tetragonal xenon tetrafluoride (I4/m), [001]–[110] shear strain: +4.5%
functional: HSE06+D3
calculated minimum vertical band gap: 5.391 eV
total energy per atom referenced to zero strain: 0.523 meV per atom
shear stress τ: 0.110 GPa